[r²SCAN] orthorhombic Ag2GeO3 (silver metagermanate) in Cmc21, #36: calculated density = 6.36 g/cm3, decomposition energy (negative if stable) = 55 meV per atom, cohesive energy E_c = 3.96 eV per atom
[r²SCAN] tetragonal Sn2HfO4 in P42/mbc, #135: B_0 = 64 GPa
[r²SCAN+D4] PtGe2Se6 in C2/m: B_0 = 37 GPa
[r²SCAN+rVV10] Ti9W2O24 in C2: cell volume per atom = 12 Å³ per atom
[r²SCAN, harmonic] monoclinic Al2MgCaLi2N4 in Pc, #7: lowest Γ-point optical phonon frequency (r2SCAN, negative if imaginary) = 110 cm-1, largest vibrational wavenumber at the Brillouin-zone centre (r2SCAN, LO shift omitted) = 734 cm-1, DFT (r2SCAN) frequency of the lowest-lying period-doubling lattice mode (imaginary taken as negative) = 78 cm-1, largest imaginary phonon frequency (r2SCAN, given as negative, 0 if none) = 0 cm-1, highest phonon frequency calculated with r2SCAN = 818 cm-1, mode-averaged phonon frequency ω_avg from the r2SCAN meta-GGA = 422 cm-1
[r²SCAN] zinc-blende indium mononitride, Cu at an interstitial site (Cu_i): Cu–host binding energy for a single guest atom = -2.38 eV, ΔV on adding one Cu atom = 12.3 Å³, Cu-induced change in net cell magnetic moment (one atom added) = 0.00 μ_B
[the study of doping limits (r²SCAN, against HSE06's band edges)] orthorhombic BiSbO4 (bismuth antimonate) in Pnna, #52: n-type doping limit below the conduction band minimum = 0.05 eV
[r²SCAN+rVV10] trigonal Hf2ScRbTe6 in P-31m, #162: formation enthalpy = -1.2 eV per atom